Simulation summary

According to SevenNet-0 (machine-learned potential), ordered Hf<sub>0.25</sub>Ti<sub>0.25</sub>Zr<sub>0.5</sub>O<sub>2</sub> in P-1 (remark: doubtful: the cell and its end members may not have kept one structure) has an energy relative to the composition-weighted average of HfZrO<sub>4</sub> and TiZrO<sub>4</sub> in their P21/c forms of 6.321 meV atom⁻¹.